Computed values

Formula & Case & Method & Remark & Thermochemical threshold at 0 K [eV] \\
\hline
process AsHCl$_{2}$(g) + e⁻ → AsCl$_{2}$(g) + H⁺(g) + 2e⁻ & - & B2GP-PLYP-D3(BJ)//ωB97X-D3(BJ) & not checked against measurements & 16.25 \\
gas-phase negative ion formation via e⁻ + TeH(CF$_{3}$) → Te(CF$_{3}$)⁻ + H & - & r2SCAN-D4//ωB97X-D3(BJ) & not checked against measurements & 0.15 \\
the gas-phase dissociative electron attachment e⁻ + Ti(NMe2)2(OH)2 → Ti(NMe2)(OH)2⁻ + NMe2 & - & ωB97M-V//ωB97X-D3(BJ) & not checked against measurements; a ground state's spin is unsure & 2.87 \\
the gas-phase dissociative electron attachment e⁻ + Li(MeCp) → Li⁻ + MeCp & - & CCSD(T)//ωB97X-D3(BJ) & not checked against measurements & 2.94 \\
gas-phase dissociative ionization e⁻ + SiMe2(OH)2 → SiMe(OH)2 + CH3⁺ + 2 e⁻ & - & CCSD(T)//ωB97X-D3(BJ) & not checked against measurements & 13.87 \\
electron-attachment-induced OH loss from gas-phase TaO$_{2}$(OH) giving TaO$_{2}$⁻ & - & ωB97M-V//ωB97X-D3(BJ) & not checked against measurements & 2.72 \\
gas-phase dissociative electron attachment e⁻ + Ru(acac)(cod) → Ru(acac)⁻ + cod & acac: acetylacetonato, cod: 1,5-cyclooctadiene & r2SCAN-D4//ωB97X-D3(BJ) & not checked against measurements & 3.39 \\
gas-phase dissociative ionization e⁻ + AlCl2(NEtMe) → AlCl(NEtMe) + Cl⁺ + 2 e⁻ & - & B2GP-PLYP-D3(BJ)//ωB97X-D3(BJ) & not checked against measurements & 17.94 \\